bcc W symmetric tilt Σ9 (114)/[11̄0] GB with Cu solute (one solute atom per 0.85 nm²) was studied in r²SCAN (remark: not checked against measurements), where its free-surface segregation energy, ΔE_seg^FS, relative to substitutional solute in bulk W, for the lowest-energy site on either fracture surface (negative = segregation favored) equals -2.32 eV.